Computed values

When intermetallic NiAuIn4 [P4/mmm, #123] is calculated with LDA (remark: doubtful), the mean density of states in a window of roughly ±0.4 eV centred on E_F is 0.390 states/eV per atom.

We ran SevenNet-l3i5 (machine-learned potential) on LaBiO4 [I41/a] and found that its atomic volume is 15 A^3/atom.